r2SCAN+rVV10 gives Pd2Se3 (R-3m) a D(E) averaged from about 0.2 eV below to about 0.2 eV above EF of 0.315 states/eV per atom.